First-principles data

Crystal & System & Theory & Remark & Equilibrium length of the product's new Si-F bond [Å] & Equilibrium length of the product's new O-H bond [Å] \\
\hline
α-cristobalite SiO2(101) with 4.9 NH2 per nm² & etch step (*O)3Si(NH2) + HF(g) + NH3(g) → (*O)2SiF(NH2) + *OH + NH3(g) (HF breaking the Si-O back bond, with NH3 as the proton's relay), 1.63 nm² cell & r2SCAN+rVV10 & the surface is metastable, as it has a lower form & 1.61 & 0.97 \\